Task: estimate the DFT-PBEsol result for MgFeF6 in R-3 (remark: doubtful: the average over energy may be far from the value at the Fermi level itself, and can even change the other way).
Answer: average DOS within approximately ±0.2 eV of the Fermi level 0.601 states/eV per atom

Q: What does DFT-r2SCAN give for Hf5W2 in R-3m (remark: doubtful: the cells may differ in a second way, such as a distortion that only some of them made, so their differences needn't come from the stated change)?
A: The average DOS within approximately ±0.2 eV of the Fermi level is 1.330 states/eV per atom, the elastic stiffness coefficient c11 is 164.5 GPa, the elastic stiffness coefficient c12 is 108.7 GPa, the elastic stiffness coefficient c13 is 85.21 GPa, the elastic stiffness coefficient c33 is 179.0 GPa and the elastic stiffness coefficient c44 is 30.55 GPa.

Task: estimate the DFT-HSE06 result for HfTi3C3Si in R3m (-0.5% uniaxial strain parallel to [0001]).
Answer: average DOS within approximately ±0.2 eV of the Fermi level 0.230 states/eV per atom, strain energy 0.306 meV per atom and tension-positive uniaxial stress -1.636 GPa

Q: What does SCAN give for ordered Hf0.4Ti0.6N in I4/mmm?
A: The average DOS within approximately ±0.2 eV of the Fermi level is 0.382 states/eV per atom.

Q: What does SCAN give for W2MoGe2Si4 in Fmm2 (+4.5% [001]/[100] shear strain)?
A: The average DOS within approximately ±0.2 eV of the Fermi level is 0.104 states/eV per atom, the strain energy is 13.04 meV per atom and the stress in shear is 6.743 GPa.

Q: What does AM05 give for TaMo2C2 in R-3m?
A: The average DOS within approximately ±0.2 eV of the Fermi level is 0.482 states/eV per atom.

Q: What does TM give for D019 MoCo3 in P63/mmc (-3% uniaxial strain parallel to [1-100])?
A: The average DOS within approximately ±0.2 eV of the Fermi level is 0.682 states/eV per atom, the spin polarisation near the Fermi level is -3.88 % and the maximum local spin moment is 0.468 Bohr magnetons.

Q: What does DFT-PBEsol give for Fe2PtNi3 in P4/mmm (-2.4% biaxial strain in the (001) plane)?
A: The average DOS within approximately ±0.2 eV of the Fermi level is 0.983 states/eV per atom, the spin polarisation near the Fermi level is -42.87 %, the maximum local spin moment is 2.610 Bohr magnetons, the strain energy is 13.91 meV per atom and the average in-plane stress (tensile positive) is -8.749 GPa.

Q: What does DFT (LDA) give for CoAl2Si2 in C2/m?
A: The average DOS within approximately ±0.2 eV of the Fermi level is 0.290 states/eV per atom.

Task: estimate the DFT-r2SCAN result for Sn2GePb in P-6m2 (+1.6% biaxial strain in the (10-10) plane, other dimensions held).
Answer: average DOS within approximately ±0.2 eV of the Fermi level 0.150 states/eV per atom, strain energy 4.632 meV per atom and average in-plane stress (tensile positive) 1.478 GPa

Q: What does DFT-PBEsol give for CrFe3Te4 in P-43m ((001)-plane biaxial strain: -2%)?
A: The average DOS within approximately ±0.2 eV of the Fermi level is 1.309 states/eV per atom, the spin polarisation near the Fermi level is -43.14 %, the maximum local spin moment is 2.108 Bohr magnetons, the MAE (positive for easy axis) is 0.032 meV per atom, the magnetocrystalline anisotropy energy density (positive for an easy axis) is 0.232 MJ/m³ and the orbital magnetic moment μ_L of the most magnetic species is 0.126 Bohr magnetons.

Q: What does r2SCAN+D3(BJ)-ATM give for Pt5Ag3 in Amm2 ((001)-plane biaxial strain: +1%)?
A: The average DOS within approximately ±0.2 eV of the Fermi level is 0.771 states/eV per atom.